At the r2SCAN meta-GGA level, Cd6 Hg3 Se2 Te8 Zn1 [C2, monoclinic] shows an average electron effective mass of 0.05 m_0.

At the PET-OMat-S (machine-learned potential) level, Ru2 Ta1 Ti1 [P4/mmm, tetragonal] shows a cell volume per atom of 15.3 A^3/atom.

According to GGA-PBEsol, the O_{i}[0] defect in Al2 Ga1 In1 O6 [R3, rhombohedral] (40-atom supercell, elemental reference states) has a formation energy E_f of 2.43 eV.

At the MACE-MPA-0+D3(BJ) (machine-learned potential) level, a 2D form of ordered HfS1.25Se0.75 [Cm, monoclinic] (1 monolayer) shows an energy of cleavage of 0.42 J/m^2.

At the GGA-PBE level, the (010) face of C1 N1 Ti2 [C2/m, monoclinic] (d_slab = 6.0 Å) (remark: doubtful: it includes the strain energy of another functional's geometry) shows a surface formation energy of 3.31 J/m^2.

At the GGA-PBEsol level, the (100) surface of TiPtSi2 [Pmn21] (6.0 Å film) shows a work function Φ of 4.62 eV.

At the PBE+D3(BJ) level, the Ga_{Sn} defect in zeta′-Au5Sn (site fraction 1/4) (remark: doubtful: it includes the strain energy of another functional's geometry) shows a substitutional energy of -0.16 eV.

According to r2SCAN meta-GGA, a (100) film of HfSi (about 14 Å thick, with Ti for the outermost Hf) has a work function Φ of 3.04 eV.

At the r2SCAN meta-GGA level, the C_{N} defect in rock-salt aluminium nitride (doped with 12.5% carbon) (remark: doubtful: the moment doesn't fit the electron count, so bands are partly filled on this k-mesh) shows a total spin moment per cell of 0.713 μB and a max. atomic spin moment m_s of 0.270 μB.

According to r2SCAN meta-GGA, Hf1 O12 Sr4 Ti2 Zr1 [Pmm2, orthorhombic] has an average electron effective mass of 3.09 m_0.

According to GGA-PBEsol, the (100) face of Co2 Hf1 Si2 [I4/mmm, tetragonal] (d_slab = 7.4 Å) has a work function Φ of 4.66 eV.

According to PET-OMAD-S (machine-learned potential), the (11-20) face of titanium monosulphide [P-6m2, hexagonal] (d_slab = 9.7 Å) has a surface formation energy of 1.77 J/m^2.